Computed values

formula & case & functional & force pulling the SiF back (at 114.57 fs) [eV/Å] \\
\hline
Si(111), with one F on each top Si atom & recoil ejection of SiF from the surface, kick along the outward normal to the group SiF as a whole, which has 3 Si-Si bonds to the surface and whose Si lies 1.61 Å below the highest atom, 1.15 nm² cell at 0 K, one trajectory after a recoil of 7.628 eV & r2SCAN molecular dynamics & 0.28 \\